Calculated properties

## single quintuple layer of AlInS$_{3}$ in the α-In$_{2}$Se$_{3}$ type with S-Al-S-In-S atomic sheets from the bottom, the polar form is the one with its fourfold metal below, uniform polarization reversal at fixed lattice, at the transition state
r2SCAN+rVV10 results
remark: not checked against measurements
shortest Al-S bond distance (Al coordination number 6): 2.34 Å
max. Al-S distance (Al CN = 6): 2.82 Å
shortest In-S bond distance (In coordination number 4): 2.41 Å
max. In-S distance (In CN = 4): 2.50 Å